Computed values

hybrid DFT (HSE06) predicts that a Zr–Zr defect pair (Zr_Al–Zr_Al) in wurtzite AlN in P6_3mc (charge +1, spin 1/2, about Cs symmetry, nucleus: Al with 4 N at 1.86 to 1.90 Å, 3.15 Å from the atom with the most spin, mean of 2 alike) (remark: the isotropic part lacks core polarization) has an isotropic component of the aluminum-27 hyperfine interaction of 13.3 MHz and a ²⁷Al dipolar hyperfine coupling b (A∥ = a_iso + 2b) of 0.76 MHz.